First-principles data

With r2SCAN+rVV10, we obtain for monoclinic Cs₂Tl₂CaCl₆ in C2/m, No. 12 an electric field gradient (EFG) V_zz at cesium nuclei of -5.77 ×10²¹ V/m², a η_Q(Cs) of 0.94, a magnitude of the Cs quadrupole coupling constant of 0.478 MHz, a maximum cesium nuclear quadrupole resonance (NQR) frequency of 0.093 MHz, an electric field gradient (EFG) V_zz at thallium nuclei of 7.85 ×10²¹ V/m² and a η_Q(Tl) of 0.16.
Calculations on monoclinic BaPt₂BiSb in P2₁/m, No. 11 with r2SCAN+rVV10 yield an electric field gradient (EFG) V_zz at barium nuclei of 4.14 ×10²¹ V/m², a η_Q(Ba) of 0.14, a magnitude of the Ba quadrupole coupling constant of 23.6 MHz, a maximum barium nuclear quadrupole resonance (NQR) frequency of 11.8 MHz, an electric field gradient (EFG) V_zz at bismuth nuclei of -36.3 ×10²¹ V/m² and a η_Q(Bi) of 0.32.
With r2SCAN+rVV10, we obtain for Rb2HfBr2F4 in I4/mmm an electric field gradient (EFG) V_zz at rubidium nuclei of -5.67 ×10²¹ V/m², a η_Q(Rb) of 0.00, a magnitude of the Rb quadrupole coupling constant of 18.3 MHz, a maximum rubidium nuclear quadrupole resonance (NQR) frequency of 9.16 MHz, an electric field gradient (EFG) V_zz at hafnium nuclei of 47.1 ×10²¹ V/m² and a η_Q(Hf) of 0.00.
Calculations on monoclinic Y₄RhSe₂S in P2/m, No. 10 with r2SCAN yield an electric field gradient (EFG) V_zz at rhodium nuclei of -8.80 ×10²¹ V/m², a η_Q(Rh) of 0.24, an electric field gradient (EFG) V_zz at sulfur nuclei of -1.27 ×10²¹ V/m², a η_Q(S) of 0.50, a magnitude of the S quadrupole coupling constant of 2.14 MHz and a maximum sulfur nuclear quadrupole resonance (NQR) frequency of 1.11 MHz.